Crystal & Method & Reaction energy on the oxide surface [eV] & log (base 10) of the selectivity factor for oxide & log10 hole-coating exposure (Pa·s) & log₁₀ of the coated fraction of the slower-reacting surface \\
\hline
BCl$_3$ molecule at 150 °C & PySCF (B3LYP, small basis) & -0.56 & -3.25 & 3.40 & -2.76 \\